Computed values

We ran DFT-PBEsol on Al₂Co₈MoTa (P3m1) and found that its electronic DOS in a window of about ±0.4 eV centered on the Fermi energy is 1.301 states/eV per atom, its electron spin polarization in an energy window around EF is -7.49 %, its VRH shear modulus G is 94.83 GPa, its VRH-averaged elastic modulus E is 251.6 GPa, its elastic constant C11 is 409.0 GPa and its elastic constant C12 is 171.3 GPa.
When H₃Se₂ (P1) (pressurized to 3 GPa) is calculated with TASK, the electron effective mass m* is 0.37 mₑ.
We ran rev-vdW-DF2 on Ge₃Sc₂Se₃Te₃ (R3m) and found that its theoretical bandgap energy is 0.00 eV.
When Be₂KBO₃H₂ (R32) (keeping the KBe₂BO₃F₂ lattice) is calculated with DFT-PBEsol, the harmonic average of the effective mass of holes over crystal directions is 1.988 mₑ.
We ran DFT-r2SCAN on W₅Si₃ (I4/mcm) ((110) plane strained biaxially by +0.8%) and found that its electronic DOS in a window of about ±0.4 eV centered on the Fermi energy is 0.547 states/eV per atom, its E_strained − E_unstrained is 3.068 meV atom⁻¹ and its ⟨σ∥⟩ (tension positive) is 4.113 GPa.
We ran DFT-HSE06 on ordered Hg₀.₅Cd₀.₅S₀.₇₅Te₀.₂₅ (Cm) and found that its theoretical bandgap energy is 0.44 eV.
When Fe3In2Si4 (Cmcm) is calculated with r2SCAN+rVV10 (remark: doubtful: it includes the strain energy of another functional's geometry), the formation energy from the elements is 0.04 eV atom⁻¹.
When Ti₃W₂C₅ (R3̄m) is calculated with DFT-r2SCAN, the lattice parameter along the a axis is 3.066 angstrom, the c lattice constant is 37.80 angstrom, the mass density is 9.251 g cm⁻³ and the average nearest-neighbour interatomic distance is 2.165 angstrom.
We ran MACE-MPA-0 (machine-learned potential) on ordered Hf₀.₅Zr₀.₅Co₂ (P3̄m1) and found that its elastic constant C44 is 39.05 GPa, its polycrystalline Poisson's ratio ν (Hill average) is 0.376, its speed of sound (longitudinal, polycrystalline) is 4.706 km s⁻¹, its polycrystalline shear wave velocity is 2.100 km s⁻¹ and its Debye temperature (elastic) is 294.1 K.
We ran r2SCAN+rVV10 on ScGeNO₂ (Imma) and found that its cell volume per atom is 10.1 A^3/atom.
When orthorhombic PbCl₂ (applied [010]–[100] shear of +2.25%) is calculated with DSH, the theoretical bandgap energy is 5.53 eV. In experiments on unstrained PbCl2 (orthorhombic, Pnma), the band gap is 4.86 eV (5 K, from n=1 and n=2 excitons, assumed hydrogenic, exciton series).
When B₅NPSb₃ (Cm) is calculated with SevenNet-l3i5 (machine-learned potential) (remark: without LO-TO splitting), the highest-frequency Γ mode without LO–TO splitting is 1022 1/cm.
We ran SCAN on Ga₃Zn₄CuY₂ (P4̄m2) and found that its electronic DOS in a window of about ±0.2 eV centered on the Fermi energy is 0.307 states/eV per atom.
We ran MACE-MPA-0 (machine-learned potential) on Nb₂Mg₂O₇ (C2/m) and found that its B0 is 99 GPa.
When Fe₆Pd (C2/m) is calculated with DFT-r2SCAN, the electronic DOS in a window of about ±0.2 eV centered on the Fermi energy is 0.554 states/eV per atom, the electron spin polarization in an energy window around EF is -54.93 % and the largest atomic spin magnetic moment is 2.914 μB.
We ran HSE12 on Hg3Zn5S5Se3 (P3m1) and found that its theoretical bandgap energy is 0.99 eV.
When C₆H₂Ga₂Cl₂O₄ (P1̄) (+1.6% [100] uniaxial strain) is calculated with HSE06+D3, the maximum first-shell bond length around chlorine is 2.123 angstrom and the ⟨ε⊥⟩ is -0.151 %.
We ran evGW0@r2SCAN on ZnCd₂Se₂Te (I4̄m2) and found that its theoretical bandgap energy is 1.76 eV.
When PdKCsSi₂ (P6̄m2) is calculated with DFT (LDA), the VRH shear modulus G is 9.17 GPa, the VRH-averaged elastic modulus E is 24.30 GPa and the polycrystalline Poisson's ratio ν (Hill average) is 0.325.
We ran DFT-PBEsol on Pb₃Cl₄Br₂ (P3̄m1) and found that its formation energy from the elements is -1.13 eV atom⁻¹.
When Cu₂CeLa₃O₈ (Amm2) (pressurized to 4 GPa) is calculated with BEEF-vdW, the total magnetic moment per atom is 0.01 μ_B/atom.
We ran DFT-PBEsol on wurtzite AlAs (P6₃mc) and found that its wavenumber of the lowest-lying optical phonon at the Brillouin zone centre (negative if imaginary) is 67.03 1/cm, its mean clamped-ion dielectric constant is 9.530 and its direction-averaged n(0) is 3.087. Experimentally, AlAs (F-43m) has a refractive index of 3.1 (at 676.6 nm). Experimentally, AlAs (phase not stated) has an electronic permittivity of 8.16 (printed as refractive index squared).
We ran PET-OMAD-S (machine-learned potential) on Cd2HgTe3 (P3m1) and found that its cell volume per atom is 34.4 A^3/atom.
We ran WC on AlN (Fm-3m) (-1.5% uniaxial strain along [001]) and found that its electron effective mass m* is 0.40 mₑ.
When GaPd₂Ba (R3̄m) ((0001) plane strained biaxially by -1.5%, remaining dimensions unchanged) is calculated with DFT-PBEsol, the electronic DOS in a window of about ±0.2 eV centered on the Fermi energy is 0.457 states/eV per atom, the ⟨vF⟩ is 5.053 10⁵ m/s, the E_strained − E_unstrained is 5.877 meV atom⁻¹ and the ⟨σ∥⟩ (tension positive) is -2.611 GPa.
We ran HSE06+D3(BJ) on C3Se8 (P-1) (at 0.5 GPa) and found that its theoretical bandgap energy is 1.73 eV.
We ran DFT-r2SCAN on Ga₄Pb₄GeS₁₂ (P4̄2₁c) (remark: without LO-TO splitting) and found that its highest-frequency Γ mode without LO–TO splitting is 405 1/cm.
When an atomically thin sheet of ordered GeSe₀.₇₅Te₀.₂₅ is calculated with DFT-HSE06, the theoretical bandgap energy is 1.14 eV.
When La₃AsS₃ (P2₁/m) is calculated with DFT-r2SCAN (remark: doubtful), the harmonic average of the effective mass of holes over crystal directions is 0.777 mₑ.
When GeH₂I₂ (C2/m) is calculated with DFT-HSE06, the theoretical bandgap energy is 2.79 eV.
When Al5MoRh4 (P4/mmm) is calculated with DFT-r2SCAN, the cell volume per atom is 13.6 A^3/atom.
We ran PET-OMAD-S (machine-learned potential) on Hf₃Sc₂YN₆ (C2/m) and found that its B0 is 225 GPa.